normal-density SiO2 continuous random network generated by bond switching, one Kr atom, at one cell's bottleneck, in a ring of 7 Si and 7 O atoms, centred 2.22 Å from the nearest atom of the undisturbed glass, closest contact Kr to O 2.69 Å by r2SCAN+rVV10 (remark: the glass is a bond-switching model) → length of the activated jump 5.6 Å, Δr_max of the glass atoms (initial to final state of the jump) 0.2 Å, activation energy for that single hop out of the shallower well (coarser computational settings) 1.98 eV, barrier height of that single hop above the lower of its two minima, at coarser numerical settings 2.34 eV
hydrogen-free a-SiOC containing 9 at.% carbon (Si42C10O64 cell), one Ne atom, at one cell's bottleneck, in a ring of 6 Si, 1 C and 5 O atoms, centred 1.73 Å from the nearest atom of the undisturbed glass, closest contact Ne to O 2.27 Å by r2SCAN+rVV10 (remark: the glass is a bond-switching model) → length of the activated jump 7.4 Å, Δr_max of the glass atoms (initial to final state of the jump) 0.0 Å, activation energy for that single hop out of the shallower well (coarser computational settings) 1.24 eV, barrier height of that single hop above the lower of its two minima, at coarser numerical settings 1.25 eV
hydrogenated amorphous carbon (a-C:H) with 36% H (modelled as C96H54), one HCl molecule, at one cell's bottleneck, in a ring of 24 C atoms, centred 1.65 Å from the nearest atom of the undisturbed glass, closest contact H to C 1.62 Å by r2SCAN+rVV10 (remark: the glass is a bond-switching model; for the intact gas, which may also react with the glass; a lower path may be missing) → length of the activated jump 4.6 Å, Δr_max of the glass atoms (initial to final state of the jump) 0.5 Å, activation energy for that single hop out of the shallower well (coarser computational settings) 1.50 eV, barrier height of that single hop above the lower of its two minima, at coarser numerical settings 2.10 eV
P2O5-SiO2 glass with an atomic ratio Si:P of 8:1 (model composition Si32P4O74), one NH3 molecule, at one cell's bottleneck, in a ring of 8 Si, 1 P and 9 O atoms, centred 1.62 Å from the nearest atom of the undisturbed glass, closest contact N to Si 1.88 Å by r2SCAN+rVV10 (remark: the glass is a bond-switching model; a lower path may be missing) → length of the activated jump 3.1 Å, Δr_max of the glass atoms (initial to final state of the jump) 1.1 Å, activation energy for that single hop out of the shallower well (coarser computational settings) 0.48 eV, barrier height of that single hop above the lower of its two minima, at coarser numerical settings 0.92 eV
methylated silica glass (SiCOH) with equal numbers of methyl groups and Si atoms (simulation cell Si22C22O33H66), one HCl molecule, at one cell's bottleneck, centred 1.96 Å from the nearest atom of the undisturbed glass, closest contact H to O 1.68 Å by r2SCAN+rVV10 (remark: the glass is a bond-switching model; one of the path's saddles is unconfirmed, so the barrier may be too low; a lower path may be missing) → length of the activated jump 1.8 Å, Δr_max of the glass atoms (initial to final state of the jump) 2.4 Å, activation energy for that single hop out of the shallower well (coarser computational settings) 0.05 eV, barrier height of that single hop above the lower of its two minima, at coarser numerical settings 0.16 eV
bridged organosilica glass (SiCOH) with 25% CH2 and 75% O bridges (simulated as Si32C16O48H32), one NH3 molecule, at one cell's bottleneck, in a ring of 8 Si, 3 C and 5 O atoms, centred 2.3 Å from the nearest atom of the undisturbed glass, closest contact H to H 1.88 Å by r2SCAN+rVV10 (remark: the glass is a bond-switching model) → length of the activated jump 3.8 Å, Δr_max of the glass atoms (initial to final state of the jump) 0.9 Å, activation energy for that single hop out of the shallower well (coarser computational settings) 0.09 eV, barrier height of that single hop above the lower of its two minima, at coarser numerical settings 0.47 eV
hydrogenated amorphous silicon carbonitride (a-SiCN:H, 39 at.% H, Si36N22C28H54 cell), one HCl molecule, at one cell's bottleneck, in a ring of 9 Si, 6 C and 3 N atoms, centred 2.03 Å from the nearest atom of the undisturbed glass, closest contact H to C 1.95 Å by r2SCAN+rVV10 (remark: the glass is a bond-switching model; for the intact gas, which may also react with the glass; the top is approximate, as no saddle converged) → length of the activated jump 5.0 Å, Δr_max of the glass atoms (initial to final state of the jump) 1.5 Å, activation energy for that single hop out of the shallower well (coarser computational settings) 0.27 eV, barrier height of that single hop above the lower of its two minima, at coarser numerical settings 0.77 eV
porous organosilicate glass (SiCOH) with a CH3:Si ratio of 2:3 (Si27C18O45H54 model), one Ne atom, at one cell's bottleneck, centred 2.89 Å from the nearest atom of the undisturbed glass, closest contact Ne to O 2.94 Å by r2SCAN+rVV10 (remark: the glass is a bond-switching model; a lower path may be missing) → length of the activated jump 2.3 Å, Δr_max of the glass atoms (initial to final state of the jump) 0.0 Å, activation energy for that single hop out of the shallower well (coarser computational settings) 0.00 eV, barrier height of that single hop above the lower of its two minima, at coarser numerical settings 0.02 eV